Computed values

At the DFT-HSE06 level, Fe2 Ti1 Zn1 (P4/mmm, No. 123) (remark: doubtful) shows a magnetic moment per atom of 0.84 μB/atom. At the DFT (LDA) level, VPd3 (Pm-3m) (+4.5% uniaxial strain along [001]) shows a magnetic moment per atom of 0.31 μB/atom. At the DFT-PBEsol level, Cd1 Co2 Rh1 Sc4 (R-3m, No. 166) shows a magnetic moment per atom of 0.04 μB/atom. According to BLYP, TiTe3 (titanium tritelluride) (P4/mmm, No. 123) has a magnetic moment per atom of 0.47 μB/atom. According to DFT-r2SCAN, Co3 Ni2 (P4/mmm, No. 123) (+2.25% biaxial strain in the (110) plane, other dimensions held) has a magnetic moment per atom of 1.40 μB/atom. Experiment gives unstrained Co0.6Ni0.4 (alloy, Fm-3m) a saturation moment per atom of 1.33 μB. According to DFT-PBEsol, Hf3 Rh4 V1 (I4/mmm, No. 139) (on the lattice of Nb3VRh4) has a magnetic moment per atom of 0.10 μB/atom. According to MS-PBEl, Ge2 Lu1 Mn1 Ru1 (I-4m2, No. 119) has a magnetic moment per atom of 0.56 μB/atom. At the DFT-HSE06 level, Li3 Np1 S4 (Pmmm, No. 47) shows a magnetic moment per atom of 0.25 μB/atom.